Computed values

Crystal & Space group & Case & Functional & Result \\
\hline
Al5GaN5Sb & P3m1 & under biaxial strain of +2.25% in the (0001) plane & rev-vdW-DF2 & cell volume per atom 13.7 Å³/atom \\
Cu2SnTe3 & P21/m & - & TASK & density of states within about 0.4 eV of the Fermi energy 0.423 states/eV per atom \\
SnAl2Mn & P63/mmc & - & MACE-MPA-0 (machine-learned potential) & second-order elastic constant C11 77.20 GPa; second-order elastic constant C12 128.1 GPa; second-order elastic constant C13 8.91 GPa; second-order elastic constant C33 145.0 GPa; second-order elastic constant C44 34.36 GPa \\
Mo5Ta2 & C2/m & - & r²SCAN & cell volume per atom 16.2 Å³/atom \\
Si3NbC2N2 & R3m & - & PET-OMat-S (machine-learned potential) & cell volume per atom 9.3 Å³/atom \\
MgPd6In & P4/mmm & - & r²SCAN & density of states within about 0.2 eV of the Fermi energy 0.902 states/eV per atom; modulus of rigidity (Hill average) 36.72 GPa; E_Hill 101.9 GPa; second-order elastic constant C11 170.9 GPa; second-order elastic constant C12 140.7 GPa; second-order elastic constant C13 141.5 GPa \\
RbLiAg2Te2 & P-3m1 & - & B3PW91 & computed lowest direct bandgap 1.792 eV \\
Fe4Pt3Ni2 & C2/m & on the lattice of Fe4Pt3Pd2 & r²SCAN & density of states within about 0.2 eV of the Fermi energy 0.679 states/eV per atom; spin polarisation near the Fermi level -56.80 %; largest atomic spin magnetic moment 3.250 μ_B \\